Task: estimate the r2SCAN+rVV10 with HSE06 band edges result for the V<sub>Te</sub> defect in ordered ZnTe<sub>0.5</sub>Se<sub>0.5</sub> (I-42d).
Answer: trap level E<sub>t</sub> − E<sub>v</sub> (2+/0) 1.00 eV, trap depth E<sub>c</sub> − E<sub>t</sub> (2+/0) 1.28 eV, trap level E<sub>t</sub> − E<sub>v</sub> (0/2−) 1.69 eV and trap depth E<sub>c</sub> − E<sub>t</sub> (0/2−) 0.59 eV

Task: estimate the r2SCAN+rVV10 with HSE06 band edges result for Mg vacancy in MgHg3S4 (P-43m) (in the growth that favours it most).
Answer: defect formation energy at the valence band maximum (q = +4) -0.94 eV, defect formation energy at the valence band maximum (q = +3) -0.23 eV, defect formation energy at the valence band maximum (q = +2) 0.05 eV, defect formation energy at the valence band maximum (q = +1) 1.12 eV, defect formation energy at the valence band maximum (q = 0) 1.55 eV and defect formation energy at the valence band maximum (q = -2) 3.17 eV

Q: What does r2SCAN with HSE06 band edges give for the P<sub>O</sub> defect in polar orthorhombic ZrO<sub>2</sub> (at (0.13, 0.43, 0.36), Wyckoff 4a) (remark: further charges may be stable)?
A: The trap level E<sub>t</sub> − E<sub>v</sub> (3+/+) is 2.83 eV, the trap depth E<sub>c</sub> − E<sub>t</sub> (3+/+) is 2.66 eV, the trap level E<sub>t</sub> − E<sub>v</sub> (+/−) is 3.21 eV and the trap depth E<sub>c</sub> − E<sub>t</sub> (+/−) is 2.29 eV.

Task: estimate the r2SCAN with HSE06 band edges result for the Mg<sub>Ba</sub> defect in Ba<sub>3</sub>MgSb<sub>2</sub>O<sub>9</sub> (P6<sub>3</sub>/mmc) (4f (1/3, 2/3, z) with z = 0.09, growth limit where the defect's ΔH<sub>f</sub> is lowest).
Answer: formation energy with the Fermi level at midgap 2.14 eV